Within r2SCAN+rVV10//rev-vdW-DF2, *IrCl(CO)3 + *AlH3 → *Ir(CO)3 + *AlH3Cl on the mixed Al/Ir-terminated IrAl(110) surface (remark: the same calculation in rev-vdW-DF2 missed its lab check; a bond is so stretched that an adsorbate may be little more than its pieces; the path may rise further; the barrier may be far too high, as the path may not begin at the reactant's lowest pose; only an estimate, as no saddle converged) is found to have an activation barrier from the separately adsorbed reactants of 1.10 eV.
Within HSE06 on r2SCAN+rVV10 geometries, halite-structured GaN with a cation-site Zn occupancy of 4.17% and an anion-site O occupancy of 4.17% (fully relaxed, single Ga46Zn2N46O2 SQS) (remark: the same calculation in r2SCAN+rVV10 missed its lab check) is found to have an energy relative to the wurtzite phase of 912.5 meV per formula unit.